* LiLa2ThS5 [Cmc21]: r2SCAN D(EF) with spin-orbit interaction 0.19 per eV per atom
* monoclinic AlTi2Te4 [C2/m]: r2SCAN D(EF) with spin-orbit interaction 0.43 per eV per atom
* tetragonal PdCu2Au [P4/mmm]: r2SCAN D(EF) with spin-orbit interaction 0.26 per eV per atom
* monoclinic AgPbSn2Br8 [P2/m]: r²SCAN+rVV10 D(EF) with spin-orbit interaction 0.26 per eV per atom
* hexagonal Zr10Zn3Bi3 [P-62m]: r2SCAN D(EF) with spin-orbit interaction 0.35 per eV per atom
* rhombohedral AgIrTe2 [R-3m]: r²SCAN+rVV10 D(EF) with spin-orbit interaction 0.014 per eV per atom
* hexagonal Y6IrSn2 [P-62m]: r2SCAN D(EF) with spin-orbit interaction 0.77 per eV per atom
* CsPuIrO6 [C2/m]: r2SCAN D(EF) with spin-orbit interaction 0.13 per eV per atom
* orthorhombic Fr2Cu2VTe4 [C222]: r²SCAN+rVV10 D(EF) with spin-orbit interaction 0.27 per eV per atom
* Pd2PtAg [R-3m]: r2SCAN D(EF) with spin-orbit interaction 1.05 per eV per atom
* hexagonal Ti4SnN2Se [P-6m2]: r2SCAN D(EF) with spin-orbit interaction 0.53 per eV per atom
* orthorhombic Hf3TiPt2N [Immm]: r2SCAN D(EF) with spin-orbit interaction 0.40 per eV per atom, SOC-corrected cohesive energy 6.64 eV atom⁻¹
* tetragonal LaMgBi2 [P4/nmm]: r²SCAN+rVV10 D(EF) with spin-orbit interaction 0.39 per eV per atom
* ThZnGe2 [I4/mmm]: r2SCAN D(EF) with spin-orbit interaction 0.12 per eV per atom
* tetragonal Ta2MnB2 [P4/mbm]: r2SCAN D(EF) with spin-orbit interaction 0.41 per eV per atom, SOC-corrected cohesive energy 6.83 eV atom⁻¹
* tetragonal RuPd2Pt9 [P4/mmm]: r2SCAN D(EF) with spin-orbit interaction 1.42 per eV per atom